First-principles data

Formula & Symmetry & System & Theory & Remark & Formation energy (charge +2, Fermi level at VBM) [eV] & Formation energy (charge 0, Fermi level at VBM) [eV] \\
\hline
BaCl₂·H₂O & #62 & oxygen monovacancy (VO), in the growth that favours it most & r2SCAN with HSE06 band edges & further charges may be stable & -1.97 & 1.70 \\